Computed values

Calculations on Hf on Al's site next to interstitial O in alpha-Al2O3 in R-3c (charge -1, C1 symmetry) with HSE06 at r2SCAN's lattice yield a mean distance from O to 2 Al neighbours (for the defect's O, 80-site cell, one k-point) of 1.896 Å.